We ran DFT-r2SCAN on Cs₂Pb(NO₃)₂Cl₂ (I4₁/amd, tetragonal) and found that its ΔEf is -1.17 eV per atom.
We ran r2SCAN+U on AlVSbO6 (P42nm) and found that its ΔEf is -2.44 eV per atom.
We ran r2SCAN+rVV10 on RbLi(NH₂)₂ (Pnma, orthorhombic) and found that its ΔEf is -0.54 eV per atom.
When Al2AsP (P-4m2) is calculated with DFT-r2SCAN, the ΔEf is -0.68 eV per atom.
When Ni₂Mo₃O₈ (P6₃mc, hexagonal) is calculated with r2SCAN+U, the ΔEf is -1.67 eV per atom.
When double perovskite Ba₂MgUO₆ is calculated with DFT-r2SCAN, the ΔEf is -3.31 eV per atom. In the lab, Ba2MgUO6 (Fm-3m) shows a formation enthalpy of -3245.9 kJ/mol, or -3.3641 eV/atom (298.15 K).
When Sm3RuO7 (Amm2) is calculated with DFT-r2SCAN, the ΔEf is -2.98 eV per atom.
We ran DFT-r2SCAN on AgGa₅S₈ (P4̄2m, tetragonal) and found that its ΔEf is -0.76 eV per atom.
We ran r2SCAN+rVV10 on Ba₅P₉ (Fdd2, orthorhombic) and found that its ΔEf is -1.06 eV per atom.
When TeSe₂ (P3̄m1, trigonal) is calculated with r2SCAN+rVV10, the ΔEf is 0.00 eV per atom.
We ran r2SCAN+U on Cr(SO4)F (C2/c) and found that its ΔEf is -2.04 eV per atom.
We ran DFT-r2SCAN on Cs2Li2SiO4 (P-1) and found that its ΔEf is -2.37 eV per atom.
We ran DFT-r2SCAN on Sr₃GeO₅ (P4/ncc, tetragonal) and found that its ΔEf is -2.79 eV per atom.
We ran r2SCAN+U on Y₂ZnMnO₆ (P2₁/c, monoclinic) and found that its ΔEf is -2.94 eV per atom.
When LiOsF₆ (R3̄, rhombohedral) is calculated with DFT-r2SCAN, the ΔEf is -2.37 eV per atom.
We ran r2SCAN+rVV10 on KPrSiS4 (P21) and found that its ΔEf is -1.66 eV per atom.